Formula	Space group	System	Functional	Electron work function [eV]
Mg3PdGa2Al3(10-10) surface	P-62m	5.9 Å thin film	PBEsol	3.96
TaW4	I4/m	(100) surface, 7.1 Å film	LDA	4.26
RhPdBi4	P4/mmm	(101) surface, 15.4 Å film	HSE12s	4.24
BaRh2Zn2(100) surface	I4/mmm	9.0 Å thin film	HISS	3.53
NbPd8(100) surface	I4/mmm	16.5 Å thin film	r2SCAN+D3(BJ)-ATM	4.70
Mn3Sn(0001) surface	P63/mmc	4.2 Å thin film	PBEsol	4.60
Ta6Mo	-	(10-11) film, about 8 Å thick ({653} on the underlying cubic axes)	PBEsol	4.01
Nb2Co3Sn	-	film, in (10-10) orientation,, around 9 Å in thickness, indices relative to the ordered structure's axes	BEEF-vdW	4.42
Mg3HfNi4(110) surface	P4/mmm	6.5 Å thin film	HSE06	4.07
Mg3Ir2PdIn3	-	film, in (10-10) orientation,, about 13 Å thick, orientation given in the ordered crystal's axes, with gallium in place of the outermost indium	r²SCAN	4.06
SrAl	R-3m	(11-20) surface, 4.5 Å film	r²SCAN	2.88
Mg4Sn3(100) surface	Immm	6.5 Å thin film	HSE06	3.83